Calculated properties

According to PBE+D3(BJ), TlGaSSe [P3m1] has a formation energy from the elements of -0.37 eV atom⁻¹.

At the PET-MAD-S 1.6 (machine-learned potential) level, Mg3BiH3 [Pm-3m] shows a formation energy from the elements of 0.35 eV atom⁻¹.

At the GGA-PBE level, YAg2B2C [I4/mmm] shows a formation energy from the elements of -0.09 eV atom⁻¹.

At the GGA-PBE level, FeTi2CSn [P4/mmm] (remark: not the ground state) shows a formation energy from the elements of -0.41 eV atom⁻¹.

At the PET-MAD-S 1.6 (machine-learned potential) level, WHfSe4 [P3m1] (remark: doubtful: it includes the strain energy of another functional's geometry) shows a formation energy from the elements of -0.88 eV atom⁻¹.

According to GGA-PBEsol, MgLa2GeO6 [P4/mmm] has a formation energy from the elements of -2.88 eV atom⁻¹.

According to r²SCAN, Zr3TiN4 [I4/mmm] has a formation energy from the elements of -1.94 eV atom⁻¹.

According to GGA-PBEsol, Mg5Zn [P2/m] has a formation energy from the elements of -0.01 eV atom⁻¹.

According to GGA-PBEsol, KInH2Se2 [Pm] has a formation energy from the elements of -0.35 eV atom⁻¹.

According to r²SCAN, In3As2Sb [Cm] (50% unlike-species pairs, Cm ordering) has a formation energy from the elements of -0.32 eV atom⁻¹.

According to MACE-MPA-0 (machine-learned potential), TaHfC [P3m1] has a formation energy from the elements of -0.66 eV atom⁻¹.

According to GGA-PBEsol, Cd3Zn4O7 [Imm2] has a formation energy from the elements of -1.25 eV atom⁻¹.